According to r2SCAN+rVV10, a surface Hf atom (bonded to 6 O, and to Cl of the adsorbate; 1.6 Å below the adsorbate-free surface's top heavy atom) beside intact adsorbed HfCp2Cl2 on hydroxylated monoclinic HfO$_{2}$(-111) surface (2.3 terminal OH/nm², 2.3 bridging OH/nm²) (surface coverage 0.76 nm⁻²) has a shortest bond length Hf-O of 2.06 Å, a longest bond length Hf-O of 2.24 Å and a bond length Hf-Cl (to the adsorbate) of 2.62 Å.